Compound	Symmetry	System	Functional	Mean atomic volume [Å³ per atom]
NaLaTiNbO₆	F-43m, No. 216	-	DFT (PBEsol)	12.1
LaY	R-3m	-	DFT (PBE)	34.5
Li₃AgCl₃Br	I4mm, No. 107	+1% uniaxial strain along [110]	DFT (PBE)	20.5
HfZrS4	I-4m2	-	PET-OMat-S (machine-learned potential)	24.2